Computed values

Task: estimate the HSE result for an adatom of Cl on free-standing monolayer WS2 (2H) under 2% biaxial tension.
Answer: preferred charge state when the Fermi level lies at the middle of the band gap 0.00 e, upper limit of the stable charge-state range 1 e and lowest thermodynamically stable charge state -1 e